Calculated properties

According to LAK on r²SCAN geometries, an In atom (bonded to 5 O; 2.79 Å from the defect) at interstitial H (charge -1; as a hydroxyl; nearest metals In at 2.7 Å, In at 2.8 Å, Ga at 3.2 Å, In at 3.5 Å and Zn at 3.5 Å) in amorphous InGaZnO4 cooled from the melt at 270 K/ps (remark: such values missed their lab check, which had only other elements; a learned potential made the glass; it may ionize in a larger cell; metals trap two of the electrons, and in HSE06 such forms are almost never as stable as charge +1) has a quadrupole coupling constant C_Q of ¹¹⁵In of -170 MHz.